Computed values

[PBEsol] Ga-doped antipolar orthorhombic Pbca Hf0.75Zr0.25O2 with 6.25% Ga on the cation sites and 1.56% charge-compensating O vacancies on the O sites, zero stress, one Hf23Zr7Ga2O63 special quasirandom structure (SQS) (remark: not checked against measurements): shortest lattice parameter of the pseudocubic cell = 4.990 Å, pseudocubic lattice parameter bpc, with apc ≤ bpc ≤ cpc = 5.052 Å, max(apc, bpc, cpc) = 5.206 Å
[r2SCAN with a full core hole] amorphous mixed oxide of indium, gallium and zinc in the atomic proportions 2:1:1, O atom (neighbours Zn at 2.07 Å (which has 4 O), In at 2.15 Å (5 O), In at 2.26 Å (5 O), In at 2.35 Å (6 O)), melt-quench model no. 5, without defects, 1 eV smearing, energy calibration from the experimental ZnO peak position (remark: not checked against measurements; a learned potential made the glass): X-ray absorption cross-section σ at O K-edge peak 1 of 3 = 0.97 Mb, oxygen K-edge photoabsorption cross section at peak 2 of 3 = 0.90 Mb, O K-edge absorption cross section at the 3rd of 3 peaks = 0.36 Mb
[r2SCAN] GaAs, Te_As-Zn_Ga, ground-state configuration in each charge state: relaxation volume in charge state 0 = 11.1 Å³, biaxial strain coefficient of the formation energy, (001) plane, tensile strain positive, charge state q = 0 = -57 meV/%, dE_f/dε for uniaxial stress ∥ [110] (ε > 0 in tension, q = 0, min. over orientations) = -31 meV/%, dE_f/dε for uniaxial stress ∥ [110] (ε > 0 in tension, q = 0, max. over orientations) = -26 meV/%
[rev-vdW-DF2] clean Cu(110), ordered monolayer of the phosphonic acid C18H39O3P (R-PO(OH)2 → RPO3H* + ½ H2, R = octadecyl), 4.46 molecules/nm², 2 per cell (remark: this kind of calculation missed its lab check): monolayer thickness (top atom of the uncoated surface to top atom of the molecules, excluding H) = 20.1 Å